{"formula": "ZrSnTe4", "sg": "Cmc21", "case": "sheet, 2 layers", "xc": "HSE06+D3(BJ)", "E_vac − E_CBM [eV]": 3.93}
{"formula": "orthorhombic LiCu2Ag2Zn4", "sg": "Immm", "xc": "DFT-r2SCAN", "theoretical band gap Eg [eV]": 0.00}